the gas-phase reaction SiCl3N(C(CH3)(NCH(CH3)2))(CH(CH3)2) → SiCl3N(C(CH3)(NCHCH3))(CH(CH3)2) + CH3
functional: RPBE//PBE0-D3(BJ)
remark: not checked against measurements
molar enthalpy of reaction at 298 K: 253.7 kJ mol⁻¹

the gas-phase silylation Si(CH3)3(N(CH3)2) + SiH4 → CH3Si(CH3)2SiH3 + HN(CH3)2
functional: PBE0-D3(BJ)//ωB97X-D3(BJ)
remark: not checked against measurements
enthalpy change from reactants to products at 298 K: 49.7 kJ mol⁻¹

gas-phase silylation reaction TiF4 + SiH2Cl2 → Ti(SiHCl2)F3 + HF
functional: ωB97M-V//ωB97X-D3(BJ)
remark: not checked against measurements
enthalpy change from reactants to products at 298 K: 195.4 kJ mol⁻¹
reaction Gibbs free energy (T = 100 °C, p = 1 bar): 193.5 kJ mol⁻¹
reaction Gibbs free energy (T = 200 °C, p = 1 bar): 194.0 kJ mol⁻¹
reaction Gibbs free energy (T = 300 °C, p = 1 bar): 194.6 kJ mol⁻¹
reaction Gibbs free energy (T = 400 °C, p = 1 bar): 195.2 kJ mol⁻¹

the gas-phase reaction SiH3(NEt2) + H2O → SiH2(NEt2)(OH) + H2
functional: r²SCAN-D4//PBE0-D3(BJ)
reaction enthalpy change, ΔH_rxn (298 K): -101.6 kJ mol⁻¹

gas-phase reaction P(OiPr)3 → PH(OiPr)2 + Me2CO
functional: ωB97M(2)//PBE0-D3(BJ)
remark: not checked against measurements
reaction enthalpy change, ΔH_rxn (298 K): 124.6 kJ mol⁻¹

gas-phase reaction Co(acac)(CO)2 + H2 → CoH(CO)2 + Hacac, acac: acetylacetonato
functional: r²SCAN-D4//PBE0-D3(BJ)
remark: not checked against measurements; a ground state's spin is unsure
reaction enthalpy change, ΔH_rxn (298 K): 180.5 kJ mol⁻¹

gas-phase abstraction Mo(PhEt)2 + H → Mo(cyclo[C(CHCH3)CHCHCHCHCH])(PhEt) + H2, PhEt: ethylbenzene
functional: ωB97M-V//ωB97X-D3(BJ)
remark: this method missed its lab check on transition metals' reaction enthalpies
enthalpy change from reactants to products at 298 K: -62.3 kJ mol⁻¹
reaction Gibbs free energy (T = 100 °C, p = 1 bar): -75.1 kJ mol⁻¹
reaction Gibbs free energy (T = 200 °C, p = 1 bar): -78.9 kJ mol⁻¹
reaction Gibbs free energy (T = 300 °C, p = 1 bar): -82.8 kJ mol⁻¹
reaction Gibbs free energy (T = 400 °C, p = 1 bar): -86.8 kJ mol⁻¹

gas-phase reaction Al(CH3CH(CH2)CH3)2F → AlF + CH3CH(CH3)CH2CH2CH(CH3)CH3
functional: ωB97M(2)//PBE0-D3(BJ)
remark: not checked against measurements
molar enthalpy of reaction at 298 K: 70.8 kJ mol⁻¹

gas-phase abstraction pathway from CoCl2 + H to CoCl + HCl
functional: PBE0-D3(BJ)//ωB97X-D3(BJ)
remark: the same calculation in ωB97M-V missed its lab check on transition metals' reaction enthalpies
enthalpy change from reactants to products at 298 K: -22.1 kJ mol⁻¹

gas-phase reaction AlMe2(NMe2) → AlHMe2 + MeN=CH2
functional: ωB97M-V//PBE0-D3(BJ)
remark: not checked against measurements
reaction enthalpy change, ΔH_rxn (298 K): 188.7 kJ mol⁻¹
ΔG (298 K, 1 bar): 137 kJ mol⁻¹
ΔG (500 K, 1 bar): 102 kJ mol⁻¹
ΔG (700 K, 1 bar): 67 kJ mol⁻¹

gas-phase reaction Se(OEt)2 + NH3 → Se(NH2)(OEt) + EtOH
functional: r²SCAN-D4//PBE0-D3(BJ)
remark: not checked against measurements
reaction enthalpy change, ΔH_rxn (298 K): -0.6 kJ mol⁻¹

gas-phase reaction NbCl5 + SiH4 → NbHCl4 + SiH3Cl
functional: r²SCAN-D4//PBE0-D3(BJ)
remark: not checked against measurements
reaction enthalpy change, ΔH_rxn (298 K): 30.8 kJ mol⁻¹

gas-phase reaction Sb(NMe2)3 + NH3 → Sb(NH2)(NMe2)2 + HNMe2
functional: ωB97M(2)//PBE0-D3(BJ)
remark: not checked against measurements
reaction enthalpy change, ΔH_rxn (298 K): 7.7 kJ mol⁻¹

gas-phase protolysis Mo(CH2CHCH2)Cp(CO)2 + CH3OH → Mo(CH3O)Cp(CO)2 + CH3CHCH2
functional: r²SCAN-D4//ωB97X-D3(BJ)
remark: the same calculation in ωB97M-V missed its lab check on transition metals' reaction enthalpies
enthalpy change from reactants to products at 298 K: 37.6 kJ mol⁻¹

the gas-phase reaction Mo(CH2CHCH2)4 → Mo(CH2CHCH2)2 + CH2CHCH2CH2CHCH2
functional: CCSD(T)//PBE0-D3(BJ)
remark: not checked against measurements; a ground state's spin is unsure
molar enthalpy of reaction at 298 K: 252.6 kJ mol⁻¹

the gas-phase reaction Zn(C2H5)(acac) → ZnH(acac) + C2H4, acac: acetylacetonate
functional: optB88-vdW//PBE0-D3(BJ)
remark: the same calculation in ωB97M-V missed its lab check
molar enthalpy of reaction at 298 K: 90.9 kJ mol⁻¹

gas-phase reaction Sn(NEt2)4 + HF → SnF(NEt2)3 + HNEt2
functional: r²SCAN-D4//PBE0-D3(BJ)
remark: not checked against measurements
reaction enthalpy change, ΔH_rxn (298 K): -88.4 kJ mol⁻¹

gas-phase reaction SiI3OH → SiI2O + HI
functional: CCSD(T)//PBE0-D3(BJ)
remark: not checked against measurements
molar enthalpy of reaction at 298 K: 239.3 kJ mol⁻¹

gas-phase reaction Rh(hfac)(CO)2 → Rh(hfac)(CO) + CO, hfac: hexafluoroacetylacetonate
functional: ωB97M-V//PBE0-D3(BJ)
remark: not checked against measurements
molar enthalpy of reaction at 298 K: 200.3 kJ mol⁻¹

the gas-phase reaction ZrBr3 → ZrBr2 + Br
functional: rev-vdW-DF2//PBE0-D3(BJ)
remark: not checked against measurements; a ground state's spin is unsure
molar enthalpy of reaction at 298 K: 448.9 kJ mol⁻¹

gas-phase reaction MoOF4 + cyclo[NHSiH2NHSiH2] → MoO(cyclo[NSiH2NHSiH2])F3 + HF, second reactant: a molecular model of a silazane ring of two Si; surface modeled: silicon nitride
functional: r²SCAN-D4//ωB97X-D3(BJ)
remark: not checked against measurements; a structure keeps a stray imaginary mode
enthalpy change from reactants to products at 298 K: 27.7 kJ mol⁻¹

gas-phase reaction Sn(tBu)(NMe2)3 + HF → SnF(NMe2)3 + isobutane
functional: ωB97M-V//PBE0-D3(BJ)
remark: not checked against measurements
reaction enthalpy change, ΔH_rxn (298 K): -91.2 kJ mol⁻¹
ΔG (298 K, 1 bar): -102 kJ mol⁻¹
ΔG (500 K, 1 bar): -110 kJ mol⁻¹
ΔG (700 K, 1 bar): -117 kJ mol⁻¹

the gas-phase reaction CH2C(NH2)NH2 → CH2C(NH)NH2 + H
functional: PBE0-D3(BJ)
molar enthalpy of reaction at 298 K: 347.9 kJ mol⁻¹
entropy change of the reaction at 298 K and 1 bar: 125 J/(mol K)

gas-phase reaction Sc(Me-amd)3 → Sc(Me-amd)2(CH3) + CH3NCNCH3, Me-amd: N,N'-dimethylacetamidinate
functional: r²SCAN-D4//PBE0-D3(BJ)
remark: not checked against measurements
molar enthalpy of reaction at 298 K: 265.6 kJ mol⁻¹